{"formula": "awaruite (FeNi3)", "case": "(311) slab, 4.2 Å thick film", "xc": "SevenNet-l3i5 (machine-learned potential)", "surface formation energy [J/m2]": 1.98}
{"formula": "Sc2MnC2", "sg": "C2/m", "case": "(010) surface, 9.3 Å film", "xc": "DFT (r2SCAN)", "surface formation energy [J/m2]": 1.51}
{"formula": "ordered MnP0.5As0.5", "sg": "No. 31", "case": "(100) slab, 9.7 Å thick film", "xc": "DFT (r2SCAN)", "remark": "doubtful: it includes the strain energy of another functional's geometry", "surface formation energy [J/m2]": 1.24}
{"formula": "Al4AuPdY2", "sg": "No. 38", "case": "(010) slab, 6.5 Å thick film", "xc": "PET-MAD-S 1.6 (machine-learned potential)", "surface formation energy [J/m2]": 1.50}
{"formula": "Sc3GeTe2", "sg": "No. 70", "case": "(001) slab, 12.0 Å thick film", "xc": "PET-OMAD-S (machine-learned potential)", "surface formation energy [J/m2]": 1.43}
{"formula": "Pt5P2", "sg": "C2/c", "case": "(001) surface, 3.7 Å film", "xc": "r²SCAN+SOC", "remark": "doubtful: it includes the strain energy of another functional's geometry", "surface formation energy [J/m2]": 1.48}
{"formula": "ordered Ba0.5Sr0.5Te", "sg": "No. 123", "case": "(110) slab, 17.0 Å thick film", "xc": "MS0", "surface formation energy [J/m2]": 0.27}
{"formula": "HfZr5In4", "sg": "P4/mmm", "case": "(110) surface, 8.8 Å film", "xc": "WC", "remark": "doubtful: it includes the strain energy of another functional's geometry", "surface formation energy [J/m2]": 1.51}
{"formula": "BaScAu", "sg": "P4/nmm", "case": "(100) surface, 12.0 Å film", "xc": "BEEF-vdW", "remark": "doubtful: it includes the strain energy of another functional's geometry", "surface formation energy [J/m2]": 0.71}
{"formula": "Ba2CoB2O6", "sg": "C2/m", "case": "(100) surface, 12.5 Å film", "xc": "DFT (PBEsol)", "remark": "not the ground state", "surface formation energy [J/m2]": 0.66}
{"formula": "AuV8", "sg": "No. 139", "case": "(110) slab, 6.3 Å thick film", "xc": "PET-OMAD-S (machine-learned potential)", "surface formation energy [J/m2]": 2.95}
{"formula": "Cu2MgSiS2Se2", "sg": "No. 42", "case": "(110) slab, 13.8 Å thick film", "xc": "PBEsol+U", "remark": "doubtful: it includes the strain energy of another functional's geometry", "surface formation energy [J/m2]": 0.68}